{"compound": "FeHf5Sb2", "space_group": "I4/mcm, tetragonal", "method": "GGA-PBE", "net moment [μB/atom]": 0.00}
{"compound": "Pb2Pd2ScTa", "space_group": "R3m, rhombohedral", "method": "GGA-PBE", "density [g/cm³]": 10.77, "mean distance to the nearest neighbour [Å]": 2.731, "lattice constant a [Å]": 4.524, "lattice constant c [Å]": 22.26, "mean distance from the Pb site to its first shell of neighbours [Å]": 2.963}
{"compound": "Bi2InS6Sb", "system": "nanosheet", "method": "GGA-PBE", "remark": "doubtful", "ionization energy [eV]": 5.89}
{"compound": "CdHg2", "space_group": "I4/mmm, tetragonal", "method": "LDA", "remark": "doubtful", "mean Fermi velocity [10⁵ m/s]": 11.10}
{"compound": "AuGa4", "space_group": "Ccce, orthorhombic", "method": "GGA-PBEsol", "energy of formation [eV/atom]": -0.13}
{"compound": "ordered CdS0.5Se0.5", "space_group": "R3m, rhombohedral", "system": "ε_biax = -3% in the (0001) plane, all other strains zero", "method": "GGA-PBEsol", "lowest optical phonon at the zone centre (negative if imaginary) [cm⁻¹]": 27.33}
{"compound": "Al2O6PbZr", "space_group": "I-42m, tetragonal", "method": "GGA-PBEsol", "lattice constant a [Å]": 5.222, "lattice constant c [Å]": 7.585, "density [g/cm³]": 7.201, "mean distance to the nearest neighbour [Å]": 1.997}
{"compound": "Lu9MnW4", "space_group": "P6_3/mmc, hexagonal", "method": "GGA-PBE", "lattice constant a [Å]": 9.284, "lattice constant c [Å]": 8.738}
{"compound": "O6PbSrTiZr", "space_group": "I-4, tetragonal", "method": "GGA-PBEsol", "remark": "doubtful", "hole mass (harmonic mean over directions) [m_e]": 1.143}
{"compound": "InAl2Sb3", "space_group": "P1", "system": "+4.5% uniaxial strain along [001]", "method": "r2SCAN+D3(BJ)-ATM", "mean electron mass [m_e]": 0.16}
{"compound": "CuBiTe2", "space_group": "Pnma", "method": "r2SCAN+D3(BJ)", "remark": "doubtful: it includes the strain energy of another functional's geometry", "energy of formation [eV/atom]": -0.14, "measured": "CuBiTe2 (phase not stated): formation enthalpy = -61.3 kJ/mol, or -0.159 eV/atom (298 K, EMF)"}
{"compound": "GeHf3O8", "space_group": "P-43m, cubic", "method": "GGA-PBE", "lattice constant a [Å]": 5.060, "density [g/cm³]": 9.432, "mean distance to the nearest neighbour [Å]": 1.970, "shortest distance from Hf to its first shell of neighbours [Å]": 2.087, "longest distance from Hf to its first shell of neighbours [Å]": 2.348}
{"compound": "B4MnV", "space_group": "Pmmm, orthorhombic", "method": "PET-OMat-S (machine-learned potential)", "bulk modulus [GPa]": 278}
{"compound": "HfLi8O6", "space_group": "R-3, rhombohedral", "system": "pressure: 2.5 GPa", "method": "PBE0@PBE", "theoretical band gap [eV]": 8.12}
{"compound": "O6SnSrTa2", "space_group": "P4/mmm, tetragonal", "method": "MACE-MPA-0 (machine-learned potential)", "remark": "doubtful: the cell is unstable against strain in DFT", "elastic constant C44 [GPa]": 38.04, "Poisson's ratio (Hill average)": 0.343, "longitudinal speed of sound in a polycrystal [km/s]": 5.828, "transverse speed of sound in a polycrystal [km/s]": 2.852, "elastic Debye temperature [K]": 401.5}
{"compound": "Ge4Si4VW3", "space_group": "Imm2, orthorhombic", "method": "MACE-MPA-0 (machine-learned potential)", "lowest optical phonon at the zone centre (negative if imaginary) [cm⁻¹]": 121.4}